crystal & space group & case & functional & remark & result & experiment \\
\hline
GaInBr4 & Pnna & - & r2SCAN+rVV10 with independent particles and HSE06's gap & - & absorption coefficient at 589 nm 0.00 per μm & - \\
Be4ZnS5 & Imm2 & temperature: 300, bands: hse06, carriers: holes, doping: 19 & strained cells' levels (r2SCAN, without spin-orbit coupling) & - & holes' deformation potential 3.3 eV & - \\
Ti2Nd2O7 & I-42d & - & HSE06 hybrid DFT & 4f levels left out & theoretical band gap 4.5 eV & - \\
CdLi5O3 & P21/m & - & HSE06 hybrid DFT & - & theoretical least direct gap 2.32 eV; density 3.72 g/cm³; energy above competing phases 46 meV/atom & - \\
ThPbI6 & R3 & - & rev-vdW-DF2 & - & volume 45 Å³ per atom & - \\
AuThN & P4/nmm & - & r2SCAN meta-GGA & - & density 11.82 g/cm³; energy above competing phases 10 meV/atom; cohesive energy 6.13 eV/atom; states at Fermi level 0.21 per eV per atom & - \\
Th2SrBaN4 & P-6m2 & - & a fit to the RPA's screening (on r2SCAN's bands) & - & inverse range of the screening 1.36 Å⁻¹ & - \\
In5CuS8 & F-43m & - & r2SCAN+rVV10 & - & volume 22 Å³ per atom & - \\
TiSnO4 & I41md & - & r2SCAN meta-GGA & - & electronic permittivity 5.36; lowest optical vibration at Γ 78 cm⁻¹; highest vibration at Γ, with the longitudinal shift 780 cm⁻¹ & - \\
BiB3O6 & C2/c & no spin & r2SCAN meta-GGA & - & density 5.43 g/cm³; cohesive energy 6.06 eV/atom & BiB3O6 (α, C2): density = 5.033 g/cm³ (single crystal) \\
LiGe2SbTe4 & Cm & temperature: 300 & PET-OMAD, anharmonic (SCPH) (on a structure that the potential relaxed and DFT didn't) & - & lowest static frequency in the superlattice at 300 K by SCPH in a learned potential 20 cm⁻¹; static frequency of the softest mode that doubles the cell at 300 K by SCPH in a learned potential 29 cm⁻¹; static frequency of the lowest optical mode at Γ, if it's polar, at 300 K by SCPH in a learned potential 37 cm⁻¹; anharmonicity σ at 300 K by SCPH in a learned potential 0.38; vibrational free energy at 300 K by SCPH in a learned potential -58.4 meV per atom; temperature from which it is stable by SCPH in a learned potential 0.0 K & - \\
La2PdPtP2 & P-6m2 & - & r2SCAN meta-GGA & - & volume 21 Å³ per atom & - \\